CaMg2CdSe4 (I4/mmm) / GGA-PBEsol / Hill shear modulus: 35.67 GPa / Young's modulus (Voigt–Reuss–Hill average): 89.91 GPa / elastic modulus C11: 119.2 GPa / elastic modulus C12: 30.33 GPa / elastic modulus C13: 35.21 GPa / elastic modulus C33: 123.0 GPa
CrPdPt3 (Cm) / PET-OMat-S (machine-learned potential) / Hill shear modulus: 79.38 GPa / Young's modulus (Voigt–Reuss–Hill average): 203.1 GPa / mixing energy relative to CrPd4 and CrPt4 in the I4/m structure: -13.17 meV atom⁻¹ / ν (Hill average): 0.279 / longitudinal sound velocity v_l (polycrystalline): 3.964 km/s / transverse elastic wave velocity in the polycrystal: 2.195 km/s
Mn3Pd7 (C2/m) / MACE-MPA-0 (machine-learned potential) (remark: not the ground state) / Hill shear modulus: 53.64 GPa / Young's modulus (Voigt–Reuss–Hill average): 142.5 GPa / ν (Hill average): 0.329 / longitudinal sound velocity v_l (polycrystalline): 4.625 km/s / transverse elastic wave velocity in the polycrystal: 2.337 km/s / θ_D from the mean sound velocity: 313.6 K
SrCu3 (R-3m) / PET-MAD-S 1.6 (machine-learned potential) / Hill shear modulus: 25.70 GPa / Young's modulus (Voigt–Reuss–Hill average): 67.10 GPa / elastic modulus C11: 137.8 GPa / elastic modulus C12: 54.02 GPa / elastic modulus C13: 15.72 GPa / elastic modulus C33: 92.92 GPa
Cr2In4Se7S (Cm) / PET-OMat-S (machine-learned potential) / Hill shear modulus: 15.32 GPa / Young's modulus (Voigt–Reuss–Hill average): 41.43 GPa / Γ-point frequency of the computational cell's topmost phonon branch: 243.4 cm-1 / mixing energy relative to CrIn2Se4 and CrIn2S4 in the Imma structure: 4.342 meV atom⁻¹ / ν (Hill average): 0.352 / longitudinal sound velocity v_l (polycrystalline): 3.555 km/s
Y2Cu2Ga (C2/c) / MACE-MPA-0 (machine-learned potential) / Hill shear modulus: 24.43 GPa / Young's modulus (Voigt–Reuss–Hill average): 65.91 GPa / ν (Hill average): 0.349 / longitudinal sound velocity v_l (polycrystalline): 4.112 km/s / transverse elastic wave velocity in the polycrystal: 1.980 km/s / θ_D from the mean sound velocity: 244.3 K
magnesium telluride (MgTe) (Cmc21) / PET-OMAD-S (machine-learned potential) / Hill shear modulus: 11.45 GPa / Young's modulus (Voigt–Reuss–Hill average): 31.09 GPa / ν (Hill average): 0.357 / longitudinal sound velocity v_l (polycrystalline): 3.694 km/s / transverse elastic wave velocity in the polycrystal: 1.740 km/s / θ_D from the mean sound velocity: 181.1 K
Cs2PdH4 (I4/mmm) / GGA-PBEsol / Hill shear modulus: 5.05 GPa / Young's modulus (Voigt–Reuss–Hill average): 13.37 GPa / elastic modulus C11: 16.06 GPa / elastic modulus C12: 9.76 GPa / elastic modulus C13: 9.62 GPa / elastic modulus C33: 25.44 GPa
WTa6 (C2/m) / PET-MAD-S 1.6 (machine-learned potential) / Hill shear modulus: 43.19 GPa / Young's modulus (Voigt–Reuss–Hill average): 118.1 GPa / Γ-point frequency of the computational cell's topmost phonon branch: 137.9 cm-1 / ν (Hill average): 0.367 / longitudinal sound velocity v_l (polycrystalline): 3.479 km/s / transverse elastic wave velocity in the polycrystal: 1.595 km/s
BaRu2O6 (Pbam) / SevenNet-l3i5 (machine-learned potential) / Hill shear modulus: 50.93 GPa / Young's modulus (Voigt–Reuss–Hill average): 134.6 GPa / ν (Hill average): 0.321 / longitudinal sound velocity v_l (polycrystalline): 5.660 km/s / transverse elastic wave velocity in the polycrystal: 2.904 km/s / θ_D from the mean sound velocity: 408.7 K
Hf4InN (P2/m) / GGA-PBEsol / Hill shear modulus: 64.94 GPa / Young's modulus (Voigt–Reuss–Hill average): 168.5 GPa / ν (Hill average): 0.297
La3Au3Al5Ga (Cm) / PET-OMat-S (machine-learned potential) / Hill shear modulus: 39.94 GPa / Young's modulus (Voigt–Reuss–Hill average): 100.4 GPa / Γ-point frequency of the computational cell's topmost phonon branch: 308.9 cm-1 / mixing energy relative to LaAuGa2 and LaAuAl2 in the R-3m structure: 0.554 meV atom⁻¹ / ν (Hill average): 0.258 / longitudinal sound velocity v_l (polycrystalline): 4.061 km/s